Calculated properties

formula	system	theory	remark	photon energy at which the O K-edge absorption cross section first reaches 0.25 Mb [eV]	center of gravity of the O K-edge absorption from 528 to 548 eV [eV]	energy of the 1st of 3 peaks in the oxygen K-edge X-ray absorption spectrum [eV]	energy of the 2nd of 3 maxima in the oxygen K-edge X-ray absorption spectrum [eV]	E_peak (O K-edge absorption, peak 3 of 3) [eV]
InGaZnO4 quenched into the amorphous state at 270 K ps⁻¹	O atom (neighbours Ga at 1.84 Å (which has 4 O), Zn at 1.98 Å (4 O), Zn at 2.15 Å (4 O), In at 2.20 Å (5 O)), sample 2, generated by quenching, no defect introduced, smeared by 1 eV, energy axis anchored to the peak position measured for ZnO	r²SCAN with a full core hole	such values missed their lab check; a learned potential made the glass	532.23	538.78	534.1	538.0	543.3